Computed values

crystal; symmetry; system; functional; remark; result
Sn7Ge; P-43m; -; LDA; -; density of states N(E) averaged over approximately EF ± 0.4 eV 0.060 states/eV per atom
ZrTaC2; R-3m; -; GGA-PBEsol; -; density of states N(E) averaged over approximately EF ± 0.4 eV 0.278 states/eV per atom
Cs2CuF6; Fm-3m; neutral vacant Cs site (VCs), 36-atom cell; GGA-PBEsol; doubtful; "density of states N(E) averaged over approximately EF ± 0.4 eV 0.355 states/eV per atom; spin polarisation of the electronic states near the Fermi level 68.91 %"
Te; P4/mmm; Se substituting for Te (site 1 of 2), 6.25% Se; GGA-PBEsol; -; density of states N(E) averaged over approximately EF ± 0.4 eV 0.533 states/eV per atom
Th3FePt2Pb3; P-6; -; GGA-PBEsol; -; "density of states N(E) averaged over approximately EF ± 0.4 eV 0.668 states/eV per atom; ThPtPb–ThFePb mixing energy (P-62m endmembers as reference) -2.734 meV/atom"
PtTe; R-3m; neutral Te-on-Pt antisite, under +1% of biaxial strain in the (0001) plane, 28-atom cell; GGA-PBEsol; -; density of states N(E) averaged over approximately EF ± 0.4 eV 0.464 states/eV per atom
LaB12; Fm-3m; -; rSCAN; -; density of states N(E) averaged over approximately EF ± 0.4 eV 0.081 states/eV per atom
LiTi2O4 spinel; -; substitutional Cl impurity at the O site (ClO), 12.5% Cl; SCAN; -; density of states N(E) averaged over approximately EF ± 0.4 eV 0.467 states/eV per atom
HfNbW2C3; R3m; -; r²SCAN; -; density of states N(E) averaged over approximately EF ± 0.4 eV 0.247 states/eV per atom
Al2In2PAs2Sb; Cmmm; -; LDA; -; density of states N(E) averaged over approximately EF ± 0.4 eV 0.444 states/eV per atom
BaPtSi3; I4mm; neutral Pt self-interstitial (Pt_i), 25-atom cell; GGA-PBE; -; density of states N(E) averaged over approximately EF ± 0.4 eV 0.307 states/eV per atom
Ag4Cu3Al; Pmm2; substitutional Cd impurity at the Ag site (CdAg) (next to 10 Ag and 2 Cu), 25% Cd; GGA-PBEsol; -; density of states N(E) averaged over approximately EF ± 0.4 eV 0.308 states/eV per atom
Cu2As; P4/nmm; -; GGA-PBEsol; -; density of states N(E) averaged over approximately EF ± 0.4 eV 0.323 states/eV per atom
Ag3Sb; Pmm2; -; r²SCAN; -; density of states N(E) averaged over approximately EF ± 0.4 eV 0.290 states/eV per atom
CuGaS2; P4/mmm; -; GGA-PBEsol; -; density of states N(E) averaged over approximately EF ± 0.4 eV 0.359 states/eV per atom
Ag6InSn; Pmm2; -; RPBE; -; density of states N(E) averaged over approximately EF ± 0.4 eV 0.307 states/eV per atom
HfW2GeO8; Immm; -; vdW-DF-cx; -; density of states N(E) averaged over approximately EF ± 0.4 eV 0.308 states/eV per atom
Zr10Al6O; P-31m; -; GGA-PBEsol; -; density of states N(E) averaged over approximately EF ± 0.4 eV 0.882 states/eV per atom
Ti2CN; P4/mmm; -; GGA-PBE; -; density of states N(E) averaged over approximately EF ± 0.4 eV 0.309 states/eV per atom
Sn4As3; R-3m; neutral vacant Sn site (VSn) (6-fold site), 28-atom cell; GGA-PBEsol; -; density of states N(E) averaged over approximately EF ± 0.4 eV 0.370 states/eV per atom
BaMg4Si3; P4/mmm; neutral Mg self-interstitial (Mg_i), 32-atom cell; MS2; -; density of states N(E) averaged over approximately EF ± 0.4 eV 0.160 states/eV per atom
PdTiMoS6; Cm; -; PBE+D3(BJ); -; density of states N(E) averaged over approximately EF ± 0.4 eV 0.241 states/eV per atom
RuNiSi4; C2/m; -; GGA-PBE; -; density of states N(E) averaged over approximately EF ± 0.4 eV 0.262 states/eV per atom
CrZn3As2Cl2; Cmm2; neutral vacant As site (VAs), 32-atom cell; r2SCAN+rVV10; -; "density of states N(E) averaged over approximately EF ± 0.4 eV 0.182 states/eV per atom; spin polarisation of the electronic states near the Fermi level 82.08 %; net μ_spin per cell 15 μ_B; highest spin magnetic moment among all atomic sites 3.498 μ_B"
NbMoN2; P-6m2; substitutional W impurity at the Mo site (WMo), 1 in 9; LDA; -; density of states N(E) averaged over approximately EF ± 0.4 eV 0.559 states/eV per atom
Hf2ZrC2N; P3m1; neutral Zr vacancy, under +2.4% of biaxial strain in the (0001) plane, 24-atom cell; GGA-PBE; -; density of states N(E) averaged over approximately EF ± 0.4 eV 0.240 states/eV per atom
WMoCuAl5; P4/mmm; substitutional Ta impurity at the Mo site (TaMo), 1 in 4; GGA-PBE; -; density of states N(E) averaged over approximately EF ± 0.4 eV 0.196 states/eV per atom
Bi2Te; P-3m1; -; RPBE; doubtful; density of states N(E) averaged over approximately EF ± 0.4 eV 0.528 states/eV per atom
TaWO4; P-421m; -; WC; -; density of states N(E) averaged over approximately EF ± 0.4 eV 0.378 states/eV per atom
rock-salt ZrN; Fm-3m; substitutional O impurity at the N site (ON), 1 in 16; GGA-PBE; -; density of states N(E) averaged over approximately EF ± 0.4 eV 0.315 states/eV per atom
TaMoC2; P-6m2; -; vdW-DF-C09; -; density of states N(E) averaged over approximately EF ± 0.4 eV 0.488 states/eV per atom
YRu3B2; P6/mmm; substitutional C impurity at the B site (CB), 25% C; LAK; -; density of states N(E) averaged over approximately EF ± 0.4 eV 0.598 states/eV per atom